Computed values

crystal; case; functional; remark; result
arsenic telluride; 2D sheet; WC; -; hole eff. mass (directional harmonic avg.) 0.246 m_0
delafossite RhCuO₂; (0001) in-plane biaxial strain of +3%; DFT-PBEsol; without LO-TO splitting; maximum zone-center phonon frequency (no LO-TO splitting) 698 cm⁻¹